Simulation summary

formula; space group; case; theory; result
Hf3SiO8; P-43m; (100)-oriented surface; r2SCAN+rVV10; surface energy γ 1.91 J/m²
Ti4Rh3; I4/mmm; -; r2SCAN meta-GGA; "D_calc 7.92 g/cc; E_compound − E_competing phases 26 meV per atom; atomization energy per atom 5.73 eV per atom; density of states at the Fermi level 0.98 per eV per atom"
AcGe3; P63/mmc; -; r2SCAN meta-GGA; enthalpy of formation -0.45 eV per atom
ZnAlON; Pca21; -; HSE06 hybrid DFT; "p-type Fermi surface complexity factor calculated with the HSE06 hybrid functional 2.5; smallest principal hole effective mass (HSE06) 0.51 m0; mh* in the heaviest direction (HSE06) 7.06 m0; HSE06 minimum direct VB1–VB2 splitting near the VBM 0.10 eV; assured valence-band Fermi surface complexity factor Nv*K* from HSE06 2.5; assured DOS mass md* for holes from HSE06 2.20 m0"
IrPdB; Fdd2; (331)-oriented surface; r2SCAN meta-GGA; surface energy γ 2.13 J/m²
Cu3MgV4O14; P1; -; r2SCAN+U; "r2SCAN+U full-QHA orientation-averaged linear expansion coefficient αL(300 K) -1.2 ×10⁻⁶ K⁻¹; degree of cancellation of the positive thermal expansivity contribution by negative-γ phonon modes at T = 300 K (Hubbard-corrected r2SCAN) 133 %"
CaAg3Ge; P4/nmm; start: r²SCAN; G0W0@r2SCAN; "G0W0 electron lifetime at 2 eV 7.6 fs; electron IMFP at 2 eV (G0W0) 5.0 nm; G0W0 hole lifetime at 2 eV 8.8 fs; G0W0 hole inelastic mean free path at 2 eV 4.7 nm; electron IMFP at 5 eV (G0W0) 0.8 nm"
ordered CdTe0.125S0.875; F-43m; -; HSE06 hybrid DFT; cell volume per atom 26.6 Å³ per atom
SrGa4O7; C2/c; start: r²SCAN; GW (G0W0@r2SCAN); computed bandgap 5.28 eV
Cs2SiSe3; C2/m; -; r2SCAN+rVV10; net magnetic moment μ 0.00 μ_B/atom
CdAl4As4Se; R3m; -; HSE06 hybrid DFT; net magnetic moment μ 0.00 μ_B/atom
ilmenite-type ZnGeO3; R-3; temperature: 300; Boltzmann equation in the hybrid HSE06; "orientationally averaged κph at T = 300 K from the BTE with HSE06 force constants 8.87 W/mK; HSE06 Boltzmann-transport lattice thermal conductivity κl along the poorest-conducting direction at 300 K 6.43 W/mK; anisotropy factor κ_lat(max)/κ_lat(min) at T = 300 K from the BTE with the HSE06 hybrid functional 1.57; average phonon linewidth-to-frequency ratio at 300 K from the Boltzmann transport equation with HSE06 1.86 %; proportion of lattice thermal conductivity due to interband phonon tunnelling at 300 K (Boltzmann transport, HSE06) 4.28 %"